Simulation summary

MACE-MPA-0 (machine-learned potential) predicts that Nb₄Co₆SiGe in P6̄m2, hexagonal (2 + 2 superlattice) has a Hill shear modulus of 94.14 GPa, a VRH Young's modulus of 248.2 GPa, a Poisson's ratio νH in the Hill approximation of 0.318, a longitudinal sound velocity vl (polycrystalline) of 6.326 km s⁻¹, a vt (polycrystal) of 3.267 km s⁻¹ and a Debye temperature (elastic) of 463.6 K.

BEEF-vdW gives WCr₅ in Cmmm, orthorhombic (remark: doubtful: it includes the strain energy of another functional's geometry) an enthalpy of formation of 0.08 eV/atom.

DFT (PBEsol) gives LaAmI₆ in P3̄, trigonal (2 + 2 superlattice) a net spin moment of 0.75 μ_B/atom.

DFT (r2SCAN) gives FrKAu₂Te₂ in P3̄m1, trigonal a Hill shear modulus of 14.20 GPa, a VRH Young's modulus of 36.93 GPa, an elastic constant C11 of 73.78 GPa, an elastic constant C12 of 45.51 GPa, an elastic constant C13 of 11.63 GPa and an elastic constant C33 of 32.92 GPa.

hybrid DFT (HSE06) predicts that MgCdAt₄ in P222₁, orthorhombic (2 + 2 superlattice) has a volume per atom of 48.6 Å³/atom.

DFT (PBEsol) predicts that Sc₃C in R3̄m, rhombohedral has a volume per atom of 19.1 Å³/atom.

DFT (PBEsol) predicts that K₆OSe₂ in P3̄m1, trigonal has an enthalpy of formation of -1.07 eV/atom.

DFT (r2SCAN) gives PtAuIn₃ in P2/c, monoclinic (2 + 2 superlattice) a mean Pt–neighbor distance (11 nearest neighbors) of 2.981 Å and a mean Au–neighbor distance (11 nearest neighbors) of 3.035 Å.